Within r²SCAN-L, Pt5Sn (P-62m) is found to have a calculated band gap of 0.0 eV.

AuGaSSe (P63mc) was studied in rVV10, where its calculated band gap equals 0.0 eV.

Within hybrid DFT (HSE06), Al3B2As5 (R3m) (at the lattice parameters of Al3B2P5) is found to have a calculated band gap of 1.1 eV.

When MgSe (zinc blende, F-43m) is measured, the band gap is 4.05 eV (300 K). Within r²SCAN+D3(BJ), rocksalt MgSe (Fm-3m) is found to have a calculated band gap of 2.5 eV.

KIn3F4 (Pm) was studied in HISS+SOC, where its calculated band gap equals 2.1 eV.

Within PBEsol+DMFT, MnF3 (Pm-3m) is found to have a calculated band gap of 0.8 eV.

Ta2NbCN2 (Cm) was studied in WC, where its calculated band gap equals 0.0 eV.

Within DFT (PBEsol), ordered Ga0.4Al0.6P (Imm2) (at the lattice parameters of Ga2Al3As5) is found to have a calculated band gap of 1.6 eV.

Within hybrid DFT (HSE06), HfVZnGa (F222) is found to have a calculated band gap of 0.0 eV.

Within DFT-LDA, Mo2Ag2Cu (I4mm) (uniaxial strain ∥ [001]: +0.8%) is found to have a calculated band gap of 0.0 eV.

Within hybrid DFT (HSE06), Ga4GeO4 (I-4) is found to have a calculated band gap of 1.7 eV.

Rb4Li2BiSb (Amm2) (-3% uniaxial strain along [001]) was studied in evGW0@PBEsol, where its calculated band gap equals 1.2 eV.

Within MS-PBEl, ZrWS2Te2 (P3m1) (at 2 gigapascals) is found to have a calculated band gap of 0.0 eV.

Measurements on NiAl (Pm-3m) find a band gap of 0 eV (CsCl structure, metallic, no gap). Within r²SCAN-L, B2 NiAl is found to have a calculated band gap of 0.0 eV.

Within DFT (PBEsol), MgTiAu2Si2 (P-6m2) (at the lattice parameters of MgScAu2Si2) is found to have a calculated band gap of 0.0 eV.

Within DFT (PBEsol), ordered NaIn0.5Al0.5Se1.5S0.5 (P1) is found to have a calculated band gap of 2.1 eV.

TaZnGaAl (I-4m2) was studied in hybrid DFT (HSE06), where its calculated band gap equals 0.0 eV.

Within hybrid DFT (HSE06), Y2PdTe (R3m) is found to have a calculated band gap of 0.0 eV.

Sc2BiO2 (I4/mmm) (at the lattice parameters of Y2BiO2) was studied in hybrid DFT (HSE06), where its calculated band gap equals 0.0 eV.

CuAl2O4 (Fd-3m) was studied in SOGGA, where its calculated band gap equals 0.0 eV.

ScPOTeSe2 (P1) (at the lattice parameters of AlPOTeSe2) was studied in hybrid DFT (HSE06), where its calculated band gap equals 1.6 eV.

CaSrSb2As2 (Pm) was studied in hybrid DFT (HSE06), where its calculated band gap equals 0.0 eV.

Experiment gives unstrained CeO2 (Fm-3m) a band gap of 3.2 eV (bulk). ceria (CeO2) ((111) biaxial strain, ε = +1%) was studied in hybrid DFT (HSE06), where its calculated band gap equals 3.6 eV.

ordered GaAs0.5P0.25Sb0.25 (I-4) was studied in HISS+SOC, where its calculated band gap equals 1.5 eV.

Within GW (G0W0 from r²SCAN), AuGaI4 (I-4) is found to have a calculated band gap of 3.4 eV.

Within hybrid DFT (HSE06), BaSrAuGa (R3m) (at the lattice parameters of BaSrIrGa) is found to have a calculated band gap of 0.0 eV.

Measurements on unstrained MnNi3 (ordered fcc, Pm-3m) find a band gap of 0 eV (metallic, no gap). L12 MnNi3 (Pm-3m) (-1.6% biaxial strain in the (001) plane) was studied in DFT (PBEsol), where its calculated band gap equals 0.0 eV.

Sr3In4 (Immm) was studied in hybrid DFT (HSE06), where its calculated band gap equals 0.0 eV.

When AlN (P63mc) is measured, the band gap is 6.2 eV (2H, 300 K). AlN was studied in hybrid DFT (HSE06), where its calculated band gap equals 5.6 eV.

Experiment gives KTaO3 (Pm-3m) a band gap of 3.6 eV (n-type). Within B3LYP, KTaO3 (Cmmm) is found to have a calculated band gap of 4.0 eV.

As measured, Y2S3 (monoclinic, P21/m) has a band gap of 2.58 eV. Within hybrid DFT (HSE06), Y2S3 (C2/m) is found to have a calculated band gap of 2.6 eV.

Within HSE12s, CaAg2Se2 (I4/mmm) (on the lattice of SrAg2Se2) is found to have a calculated band gap of 0.9 eV.